First-principles data

* rock-salt titanium carbide: DFT (PBEsol) density of states within about 0.2 eV of the Fermi level 0.150 states/eV per atom, mean Fermi velocity 5.640 10⁵ m/s
* ScAl3B2N6 (P3m1, No. 156), at 8 GPa: DFT (PBE) calculated smallest direct gap 3.116 eV
* MnLi (Pm-3m): DFT (PBE) (remark: not the ground state) volume 14.7 Å³ per atom
* magnesium telluride (P6_3mc, No. 186), +2% uniaxial strain along [11-20]: PET-OMat-S (machine-learned potential) volume 34.7 Å³ per atom
* SnBiSbTe4, 2D form, +3% uniaxial strain in its plane, at right angles to a shortest lattice vector: DFT-LDA hole mass (harmonic mean over directions) 0.377 m_e
* MoSSe (P63mc): LDA+SOC volume 18.1 Å³ per atom
* Co2PdPtCu4 (P4mm), at 5 GPa: DFT (PBE) magnetic moment 0.47 μB per atom
* titanium (Fm-3m, No. 225): MEAM (force field) bulk modulus 109 GPa; vs measured: Ti (P63/mmc): bulk modulus 109.4 GPa (isothermal, piston-cylinder compression)